Computed values

Q: What does r²SCAN give for an O atom (bonded to 2 In and 1 Ga; 2.69 Å from the defect) at interstitial H (charge -1; as a hydroxyl; nearest metals Ga at 2.4 Å, Ga at 2.5 Å, In at 2.6 Å, Ga at 2.7 Å and In at 2.9 Å) in amorphous mixed oxide of indium, gallium and zinc in the atomic proportions 2:3:1 (remark: not checked against measurements; a learned potential made the glass; it may ionize in a larger cell; metals trap two of the electrons, and in HSE06 such forms are almost never as stable as charge +1; without the cell's charged background, about 0.2 eV higher per unit of positive charge; with the core hole its sign may differ)?
A: The initial-state O 1s core-level binding energy shift relative to the O average in the defect-free film is -0.13 eV and the initial-state O 1s core-level shift (CLS) from the same atom's binding energy in the pristine structure is -0.15 eV.

Q: What does r2SCAN+rVV10 give for a surface O atom (bonded to Si, and to Sb of the adsorbate; 0.4 Å below the adsorbate-free surface's top heavy atom) beside the adsorbed product of the step O-Sb(OEt)2* + H → O-Sb(OEt)(OCHMe)* + H2 (earlier: Sb(OEt)3 binds at O-H and loses OEt as EtOH) on α-cristobalite SiO2(101) with 4.9 single silanols per nm² (coverage 0.61 per nm²) (remark: the product may have lower forms)?
A: The internuclear distance of the oxygen-silicon bond is 1.60 Å and the O–Sb bond length to the adsorbate is 1.95 Å.